Calculated properties

According to WC, Zn substituting for Au (site 1 of 2) in Au3Cu (space group P4/mmm) (under +1.5% of biaxial strain in the (001) plane, 1 in 24) has a density of states within about 0.4 eV of the Fermi energy of 0.299 states/eV per atom.
At the DFT-PBEsol level, TaNbN (space group No. 156) shows a density of states within about 0.4 eV of the Fermi energy of 0.417 states/eV per atom.
At the revPBE level, Zr(i)^{×} in HfZrC2 (space group No. 166) (28-atom cell) shows a density of states within about 0.4 eV of the Fermi energy of 0.240 states/eV per atom.
At the AM05+SOC level, MgY2Ge2 (space group No. 127) shows a density of states within about 0.4 eV of the Fermi energy of 0.319 states/eV per atom.
At the revTPSS level, Ni8As6BiSb (space group No. 42) shows a density of states within about 0.4 eV of the Fermi energy of 0.599 states/eV per atom.
According to DFT (LDA), Vac(Zr)^{×} in rock salt ZrN (32-atom cell) has a density of states within about 0.4 eV of the Fermi energy of 0.325 states/eV per atom.
At the DFT (LDA) level, WTi3O8 (space group No. 65) (remark: doubtful) shows a density of states within about 0.4 eV of the Fermi energy of 0.503 states/eV per atom.
According to PBE+rVV10L, MoTe2 (space group No. 11) has a density of states within about 0.4 eV of the Fermi energy of 0.369 states/eV per atom.
According to DFT (LDA), TiTaAl6 (space group Cmmm) has a density of states within about 0.4 eV of the Fermi energy of 0.324 states/eV per atom.
According to r²SCAN+D3(BJ), As(S) (site 2 of 3) in Sn4S3Se4Te (space group No. 156) (11.1% As) has a density of states within about 0.4 eV of the Fermi energy of 0.240 states/eV per atom.
At the DFT-PBE level, vanadium on the Ti site (8-fold site) in Ti5Ge3 (space group No. 193) (5% V) shows a density of states within about 0.4 eV of the Fermi energy of 0.729 states/eV per atom.
At the DFT-PBEsol level, Ti(Sn) (site 2 of 3) in SnGe (space group No. 156) (1 in 12) shows a density of states within about 0.4 eV of the Fermi energy of 0.267 states/eV per atom.